With DFT (LDA), we obtain for Y3PTe2 in P-3m1 (remark: doubtful: it includes the strain energy of another functional's geometry) an E$_{form}$ of -1.55 eV/atom.

Calculations on an isolated sheet of Ga$_2$I$_6$Sn in R3 (layer count 1) with DFT (LDA) (remark: doubtful: it includes the strain energy of another functional's geometry) yield an E$_{form}$ of -0.75 eV/atom.

Calculations on Ga$_3$In$_2$P$_5$ in I$\bar{4}$m2 with DFT-r2SCAN yield an E$_{form}$ of -0.44 eV/atom.

With DFT-PBEsol, we obtain for BiAlO3 in Pcca an E$_{form}$ of -2.18 eV/atom.